trigonal Mo₂S₃Te [P3̄m1] was studied in r²SCAN+D3(BJ), where its lattice constant a equals 3.254 angstrom and its unit-cell edge length c equals 25.62 angstrom.
A substitutional zirconium impurity at the tin site (Zr_Sn) in hexagonal PtSn (1 of 16 replaced) was studied in rev-vdW-DF2, where its electronic density of states near the Fermi level (within about 0.4 eV) equals 0.371 states/eV per atom.
The (110) face of tetragonal Ag-Cu-Al compound AgCuAl₃ [I4mm] (7.9 Å thick layer) was studied in r²SCAN+D4, where its E_vac − E_F equals 4.4 eV.
The (110) surface of MnFe2B [I-4] (11.8 Å film) was studied in DFT-HSE06, where its net magnetic moment μ equals 2.3 μ_B/atom.
TaPd [P4/mmm] was studied in SevenNet-0 (machine-learned potential), where its heat of formation equals -0.2 eV per atom.
The (100) surface of Cd2SnGeP4 [I-4] (14.5 Å film) was studied in DFT-PBEsol, where its surface formation energy equals 0.7 J/m2.
The (112̄0) face of CHf₂Pb MAX phase (6.7 Å thick layer) was studied in DFT-HSE06 (remark: doubtful: the k-mesh, or the interpolation on it, may be too coarse), where its electronic density of states near the Fermi level (within about 0.2 eV) equals 0.362 states/eV per atom.
The (110) face of tetragonal Ag-Al compound Ag₄Al [I4/m] (13.5 Å thick layer) was studied in DFT-r2SCAN, where its electronic density of states near the Fermi level (within about 0.2 eV) equals 0.303 states/eV per atom.